According to HSE06, KNaBa2Br6 (R3) has a calculated minimum vertical band gap of 5.710 eV.

At the SOGGA level, VRhTe (F-43m) shows a bulk modulus B0 of 141 GPa.